BaSiN$_{2}$ (Cmce, #64)
functional: diffusion Monte Carlo on cohesion (with LDA's fixed nodes, against r2SCAN)
cohesive energy correction ΔE$_{coh}$ from diffusion quantum Monte Carlo: 0.08 eV per atom

ZnScO2 (Immm)
functional: DFT-r2SCAN
D$_{calc}$: 3.47 g/cm3
formation energy with respect to competing phases: 241 meV per atom
cohesive energy per atom: 5.37 eV per atom